α-stannous selenide, [001], [100] shear strain component = +0.75%
functional: rev-vdW-DF2
conduction-band effective mass: 0.15 m_e